DFT results

At the r²SCAN level, a thin film exposing the (100) face of CaPd₂As₂ (about 9 Å thick, orientation given in the ordered crystal's axes, with silicon in place of the outermost arsenic) shows a workfunction of 4.10 eV.